crystal  symmetry  case  functional  remark  ¹⁷⁷Hf isotropic hyperfine parameter a_iso [MHz]  dipolar ¹⁷⁷Hf hyperfine coupling constant T (A∥ = a_iso + 2T) [MHz]
monoclinic hafnium(IV) oxide  P21/c, #14  aluminum-for-hafnium substitution complexed with a zirconium-for-hafnium substitution (Al(Hf)–Zr(Hf)), charge 0, spin 1/2, about C1 symmetry, nucleus: Hf with 7 O at 2.04 to 2.29 Å, 2.29 Å from the atom with the most spin  DFT-HSE06  a lower, rearranged state exists; the isotropic part lacks core polarization  -14.0  -0.72
hafnium zirconate (HfZrO4)  Pc, #7  aluminum-for-zirconium substitution complexed with a tungsten-for-hafnium substitution (Al(Zr)–W(Hf)), polar orthorhombic phase, Hf and Zr in alternate (001) planes, charge 0, spin 1/2, about C1 symmetry, nucleus: Hf with 7 O at 2.06 to 2.30 Å, 3.44 Å from the atom with the most spin  r²SCAN on HSE06 geometries  hardly checked against measurements for such a metal; the isotropic part lacks core polarization  16.1  0.84
HfSiO4  I41/amd  F on O's site next to a vacancy of O, charge -2, spin 1/2, about Cs symmetry, nucleus: Hf with 7 O at 2.20 to 2.72 Å and 1 Si at 2.51 Å, with the most spin  DFT-HSE06  hardly checked against measurements for such a metal; the orbital term is left out, and may be large; the isotropic part lacks core polarization  -50.1  -11.7